* Ti2CoAg (P4/mmm): r²SCAN optical absorption per unit volume of a small spherical particle in water between 400 and 700 nm 14 μm²/μm³, optical absorption per unit volume of a small spherical particle in water between 700 and 1350 nm 6.3 μm²/μm³
* TmCd3 (Cmcm): r²SCAN plasma frequency ωp 4.86 eV, vF,rms 7.17 ×10⁵ m/s, product of electrical resistivity ρ and carrier mean free path λ 15.9 ×10⁻¹⁶ Ω m², ωp,min 3.94 eV, highest plasma frequency ωp in any direction 5.67 eV, product of resistivity and electron mean free path along the most favourable axis 11.5 ×10⁻¹⁶ Ω m²
* Sr2InBi4 (P-4m2): r2SCAN+rVV10 perceptual lightness L* 67, a* value -3, CIELAB yellow-blue coordinate b* -12, C* (CIELAB color) 13
* Pd5Sb2Te2 (#12): r²SCAN mean net atomic charge of Pd from Bader analysis -0.25 e, mean net atomic charge of Sb from Bader analysis 0.49 e, mean net atomic charge of Te from Bader analysis 0.13 e
* Ti6MoZn5 (Cmmm): r²SCAN (remark: metallic, and in good metals electrons carry most of the heat) Pugh ratio (K/G) 2.55, longitudinal wave speed cL 5.61 km/s, transverse wave speed cT 2.85 km/s, average speed of sound 3.19 km/s, TD 382 K, minimum lattice contribution to the thermal conductivity 1.0 W/mK
* K2BaUF8 (#119): r2SCAN+U magnetic polarization J 0.11 T
* Ti5InGa2 (#140): r²SCAN abs(CQ) for Ga 17.2 MHz, position of the highest-frequency peak in the gallium NQR spectrum 8.62 MHz
* K2LuIO6 (Fm-3m): r²SCAN position of the highest-frequency peak in the oxygen NQR spectrum 2.76 MHz